Calculated properties

CrSc6O12 (R-3) was studied in r2SCAN, where its shear modulus equals 49.7 GPa, its Young's modulus equals 136 GPa, its Poisson ratio equals 0.37, its density equals 4.10 g/cm³, its hydrostatic bulk modulus equals 179 GPa and its universal anisotropy index equals 6.1.

Within r2SCAN, Mg2Au2Al (P4/mbm) is found to have a formation energy of -0.46 eV per atom.

LaYRuCu (F-43m) was studied in r2SCAN, where its electrons per atom (filled shells, La 5d) equals 2.4, its band centre from the Fermi level (filled shells, La 5d) equals -2.29 eV, its electrons per atom (filled shells, La 4f) equals 0.2, its band centre from the Fermi level (filled shells, La 4f) equals -1.67 eV, its electrons per atom (filled shells, Y 4d) equals 2.0 and its band centre from the Fermi level (filled shells, Y 4d) equals -2.09 eV.

Within r2SCAN, MgAuIn2 (Cmcm) is found to have an absorption of a small sphere in water (400 to 700 nm) of 9.1 μm²/μm³ and an absorption of a small sphere in water (700 to 1350 nm) of 3.1 μm²/μm³.

Within r2SCAN+rVV10, C24H22N2O22V2 (P-1) is found to have a quadrupole coupling size (V) of 9.70 MHz and a highest NQR line (V) of 2.08 MHz.

Within r2SCAN, NbLiAs2O7 (P1) is found to have an electron density of states mass of 5.2 m_e, an effective density of conduction states at 300 K of 3e+20 per cm³, a distance to the next conduction band of 0.93 eV, a hole mass of 2.7 m_e, a hole density of states mass of 4.6 m_e and an effective density of valence states at 300 K of 2.5e+20 per cm³.

Within r2SCAN, PdNi3Ti2ZrAs4 (Pm) is found to have an electrons per atom (filled shells, Zr 4d) of 3.2, a band centre from the Fermi level (filled shells, Zr 4d) of -3.04 eV, an electrons per atom (filled shells, Ti 3d) of 2.9, a band centre from the Fermi level (filled shells, Ti 3d) of -2.29 eV, an electrons per atom (filled shells, Ni 3d) of 8.9 and a band centre from the Fermi level (filled shells, Ni 3d) of -2.20 eV.

Within r2SCAN+rVV10, Ag3Cr(NH3)6(CN)6·2H2O (P-1) is found to have a shear modulus of 6.3 GPa, a Young's modulus of 17.2 GPa, a Poisson ratio of 0.36, a density of 2.40 g/cm³, a hydrostatic bulk modulus of 19.0 GPa and a universal anisotropy index of 2.1.

Within r2SCAN, Al5Ag3Sr2 (Ibam) is found to have a mean Bader basin volume (Sr) of 19.4 Å³, a mean Bader basin volume (Ag) of 30.0 Å³ and a mean Bader basin volume (Al) of 18.1 Å³.

TiCsP2O7 (P21/c) was studied in r2SCAN+U, where its electron mass (at 4° from the normal to the ab plane) equals 5.5 m_e, its electron mass (along b) equals 11 m_e and its electron mass (at 4° from a) equals 22 m_e.

Within r2SCAN, PtPd2V2 (Cmmm) is found to have a resistivity times mean free path along worst axis of 20.1 ×10⁻¹⁶ Ω m².

Within r2SCAN, SrCaHf2O6 (Pmc21) is found to have a gap slope with pressure of 10.4 meV/GPa, a calculated gap slope with log volume of -1.74 eV, a calculated least direct gap slope with log volume of -1.74 eV and a hydrostatic bulk modulus of 167 GPa.